{"formula": "Si₂CSn", "sg": "Pmm2, no. 25", "case": "at 3 GPa", "xc": "PBEsol", "remark": "doubtful: the average over energy may be far from the value at the Fermi level itself, and can even change the other way", "N(E) within ~0.2 eV of EF [states/eV per atom]": 0.405}